DFT results

## AuAgK$_2$Te$_2$ [P$\bar{6}$m2, No. 187]
r²SCAN results
remark: without LO-TO splitting
maximum zone-center phonon frequency (no LO-TO splitting): 145 1/cm